First-principles data

Hf-Ti-Ga compound HfTiGa2 [P4/mmm]; r²SCAN+rVV10; volume: 17 Å³/atom